Simulation summary

monoclinic Tl2NpPuS4 in P2/m, #10; r2SCAN+rVV10; minimum Np–S interatomic distance 2.80 Å; minimum Pu–S interatomic distance 2.80 Å; minimum Tl–S interatomic distance 3.23 Å
triclinic Mn7Al12 in P-1, #2; r²SCAN; minimum Mn–Al interatomic distance 2.52 Å
orthorhombic MoRu3 in Imm2, #44; r²SCAN; minimum Mo–Ru interatomic distance 2.65 Å; smallest ruthenium–ruthenium separation d_min 2.67 Å
rhombohedral Mg2PH in R-3m, #166; r²SCAN; minimum Mg–H interatomic distance 1.80 Å; minimum Mg–P interatomic distance 2.58 Å
Hf3Zr2Sn in Cmmm; r²SCAN; minimum Hf–Sn interatomic distance 3.07 Å; minimum Hf–Zr interatomic distance 3.07 Å
La2PdCu5 in Cmcm; r²SCAN; smallest copper–copper separation d_min 2.39 Å; minimum Pd–Cu interatomic distance 2.60 Å; minimum La–Cu interatomic distance 2.96 Å
rhombohedral Ca2Ni3Pt in R-3m, #166; r²SCAN; smallest nickel–nickel separation d_min 2.54 Å; minimum Ni–Pt interatomic distance 2.60 Å; minimum Ca–Pt interatomic distance 2.98 Å
rhombohedral NaTlPb2Br6 in R3, #146; r2SCAN+rVV10; minimum Na–Br interatomic distance 2.96 Å; minimum Pb–Br interatomic distance 2.98 Å; minimum Tl–Br interatomic distance 3.22 Å